trigonal Mg2Li2Sr3P4 [P-3m1] by DFT-HSE06 => calculated smallest direct gap 2.450 eV, hole mass (harmonic mean over directions) 0.402 m_e, shear modulus (Hill average) 41.67 GPa, Young's modulus (Hill average) 98.75 GPa, elastic constant C11 113.5 GPa, elastic constant C12 26.47 GPa
hexagonal strontium oxide [P63/mmc], input structure in space group P63/mmc by r²SCAN0 => calculated smallest direct gap 4.928 eV, energy relative to the rocksalt structure 91.81 meV/atom [experiment: SrO (phase not stated): smallest direct gap = 5.79 eV (2 K, at X)]
rhombohedral RbSbTe2 [R3m] by DFT-r2SCAN => calculated smallest direct gap 1.417 eV
LiCuHfBr6 [R3], +2.25% shear strain between [1-100] and [0001] by HSE06+D3(BJ) => calculated smallest direct gap 3.559 eV, energy relative to the unstrained cell 0.268 meV/atom, shear stress 0.147 GPa
MgCdZn2S4 [Amm2] by evGW@r²SCAN => calculated smallest direct gap 3.686 eV
Pb4S2SeTe [P4mm] by HISS+SOC (remark: doubtful: the k-points may have missed a band edge, or a crossing of bands) => calculated smallest direct gap 0.476 eV
rhombohedral Zn2Mg3S3Se2 [R3m] by DD-r²SCANH => calculated smallest direct gap 3.916 eV
L-Mg2NF by DFT-HSE06 => calculated smallest direct gap 3.650 eV